Simulation summary

Compound; Space group; System; Method; Remark; Result; experiment
Be2Sn2P3As; C2; Si substituting for Sn, 1 in 12; HSE06; -; "computed largest spacing between adjacent energy levels near the Fermi level 1.519 eV; computed occupied-unoccupied gap 1.519 eV"; -
AlAuTi; F-43m; -; mBJ; -; "computed largest spacing between adjacent energy levels near the Fermi level 0.794 eV; computed occupied-unoccupied gap 0.794 eV"; -
MoZnO4; C2/m; neutral vacant zinc site (site 2 of 2), 24-atom supercell; HSE06; -; "computed largest spacing between adjacent energy levels near the Fermi level 3.948 eV; computed occupied-unoccupied gap 3.948 eV"; undoped MoZnO4 (wolframite, P2/c): band gap = 3.22 eV
Chevrel-phase Mo3Te4; -; -; HSE06; -; computed largest spacing between adjacent energy levels near the Fermi level 0.952 eV; band gap = 0 eV (hR15, a metal, no gap)
ScPS4; -; substitutional titanium on the scandium site in a sheet, 1 in every 6 substituted; r2SCAN; doubtful; computed largest spacing between adjacent energy levels near the Fermi level 1.215 eV; -
Sn4AuK3; Pmmn; neutral helium at an interstitial site, 32-atom supercell; r2SCAN+rVV10; -; "computed largest spacing between adjacent energy levels near the Fermi level 0.557 eV; computed occupied-unoccupied gap 0.557 eV"; -
cubic SnBaO3; -; -; HSE06; -; "computed largest spacing between adjacent energy levels near the Fermi level 2.519 eV; computed occupied-unoccupied gap 2.519 eV"; band gap = 3.0 eV
Sn2ZnBeAs4; I-42m; -; r2SCAN; -; "computed largest spacing between adjacent energy levels near the Fermi level 0.469 eV; computed occupied-unoccupied gap 0.469 eV"; -
ordered Mg0.25Cd0.75Se0.25Te0.75; Amm2; substitutional antimony on the selenium site, 1 in every 4 substituted; r2SCAN; -; "computed largest spacing between adjacent energy levels near the Fermi level 1.123 eV; computed occupied-unoccupied gap 0.000 eV"; -
V2OF4; P-1; -; r2SCAN; -; "computed largest spacing between adjacent energy levels near the Fermi level 0.985 eV; computed occupied-unoccupied gap 0.985 eV"; -
Ga4In2As5Sb; C2; substitutional tellurium on the arsenic site (site 1 of 3), 1 in every 10 substituted; HSE06; -; "computed largest spacing between adjacent energy levels near the Fermi level 0.552 eV; computed occupied-unoccupied gap 0.000 eV"; -
NaBa3TaO6; R-3c; Bi substituting for Ta, 1 in 4; HSEsol; -; "computed largest spacing between adjacent energy levels near the Fermi level 4.250 eV; computed occupied-unoccupied gap 4.250 eV"; -
Sn3Ge2SiN8; R3m; neutral N vacancy (site 4 of 4), 56-atom cell; r2SCAN; doubtful: the moment doesn't fit the electron count, so bands are partly filled on this k-mesh; "computed largest spacing between adjacent energy levels near the Fermi level 0.853 eV; computed occupied-unoccupied gap 0.000 eV"; -
CuLaS2; P2_1/c; -; r2SCAN50; -; "computed largest spacing between adjacent energy levels near the Fermi level 4.961 eV; computed occupied-unoccupied gap 4.961 eV"; -
HgZn3S3Se; R3m; neutral Se vacancy, 32-atom cell; RS-DDH+SOC; -; "computed largest spacing between adjacent energy levels near the Fermi level 2.081 eV; computed occupied-unoccupied gap 2.081 eV"; -
Ag3AsS4; Pmn2_1; -; AK13; -; "computed largest spacing between adjacent energy levels near the Fermi level 1.411 eV; computed occupied-unoccupied gap 1.411 eV"; -